DFT results

vdW-DF2 run on MgY2ScN (P4/mmm, #123) finished: heat of formation = -0.80 eV per atom
MACE-MPA-0 (machine-learned potential) run on BaSrCa3Te5 (Cm) finished: heat of formation = -1.70 eV per atom
SevenNet-l3i5 (machine-learned potential) run on Pd3Co2CuIn6 (R-3) finished: heat of formation = -0.11 eV per atom
vdW-DF-cx run on TiMoRu6 (P4/mmm) (remark: doubtful: it includes the strain energy of another functional's geometry) finished: heat of formation = -0.09 eV per atom
BLYP run on LaZnGa (Imm2, #44) (remark: doubtful: it includes the strain energy of another functional's geometry) finished: heat of formation = -0.50 eV per atom
DFT-PBEsol run on TiSnSe2Te2 (C2/m, #12) finished: heat of formation = -0.53 eV per atom
DFT (r2SCAN) run on Zn3Ge3P3Sb2As (Cm, #8) finished: heat of formation = -0.16 eV per atom
vdW-DF run on CaZnSi2N4 (I-4) (remark: doubtful: it includes the strain energy of another functional's geometry) finished: heat of formation = -1.11 eV per atom
r2SCAN+D3(BJ) run on MgIn2Te4 (I-42m) (remark: doubtful: it includes the strain energy of another functional's geometry) finished: heat of formation = -0.61 eV per atom
PET-OMAD-S (machine-learned potential) run on TiWC (P31m, #157) finished: heat of formation = -0.54 eV per atom
SCAN+rVV10 run on GePb5C2 (Pmm2) finished: heat of formation = 0.90 eV per atom
WC run on InGaPBi (P3m1, #156) finished: heat of formation = -0.05 eV per atom
optB88-vdW run on AuGaSe2 (I-42d) finished: heat of formation = -0.29 eV per atom
DFT (r2SCAN) run on FeMn4 (I4/m, #87) (remark: not the ground state; doubtful) finished: heat of formation = 0.55 eV per atom
PET-OMAD-S (machine-learned potential) run on Ba2Sr2Zn4Si3Ge (I4mm, #107) finished: heat of formation = -0.40 eV per atom
hybrid DFT (HSE06) run on TaRuPtNi (Pmmm, #47) (remark: doubtful: it includes the strain energy of another functional's geometry) finished: heat of formation = -0.54 eV per atom
PET-OMAD-S (machine-learned potential) run on Cd4Hg2Se4TeS (Cm) finished: heat of formation = -0.41 eV per atom
hybrid DFT (HSE06) run on SnSi5C6 (P3m1, #156) (remark: doubtful: it includes the strain energy of another functional's geometry) finished: heat of formation = -0.02 eV per atom
DFT (r2SCAN) run on NbTi3N4 (Pmmm, #47) finished: heat of formation = -1.74 eV per atom
r2SCAN+SOC run on Ca2PtAu (Amm2, #38) finished: heat of formation = -0.89 eV per atom
DFT (r2SCAN) run on Ba2Zn3Al (Cm) (remark: doubtful: it includes the strain energy of another functional's geometry) finished: heat of formation = -0.19 eV per atom
r2SCAN+SOC run on LaLu3N2Se2F2 (Cm, #8) finished: heat of formation = -2.58 eV per atom
SevenNet-0 (machine-learned potential) run on GaAl6P4As3 (R3m, #160) finished: heat of formation = -0.55 eV per atom
r2SCAN+rVV10 run on Fe3PbSb2 (P-6m2) finished: heat of formation = 0.18 eV per atom